Computed values

RPA@PBEsol on r2SCAN+rVV10 geometries gives an AbA-CaC-stacked bilayer of Janus H-MoSTe (Te-Mo-S, bottom to top) on WSe2 (stacking written from the bottom layer up, anion sites capitalized, lattice mismatch fully accommodated by strain) (remark: not checked against measurements; sensitive to the layer spacing, which this method didn't relax) an energy relative to AbA BcB stacking of -5.93 meV per unit cell.